DFT results

Task: estimate the r2SCAN result for Cu2Al2Se3S (C2, no. 5).
Answer: electron DOS mass mde 0.18 m_e, effective conduction band density of states (300 K) 2e+18 per cm³, energy separation between the two lowest conduction bands 0.39 eV, hole eff. mass 0.92 m_e, mh* (DOS) 1.1 m_e and effective DOS Nv (T = 300 K) 2.8e+19 per cm³

Task: estimate the r2SCAN result for SrTi4N6 (Cmcm, no. 63).
Answer: electron effective mass along the a axis 0.67 m_e, me* along c 2.6 m_e and electron effective mass along b 3.5 m_e

Task: estimate the r2SCAN result for Ba2GdO4 (I4/mmm).
Answer: interband ε2 at 0.5 eV 0.76, interband ε2 at 0.75 eV 2.7, interband ε2 at 1 eV 3.9, interband ε2 at 1.25 eV 1.9, interband ε2 at 1.5 eV 5.0 and interband ε2 at 2 eV 0.58

Q: What does r2SCAN give for ScHf2P2 (P4/mbm)?
A: The average net Bader charge per Sc atom is 1.33 e, the average net Bader charge per Hf atom is 1.21 e and the average net Bader charge per P atom is -1.88 e.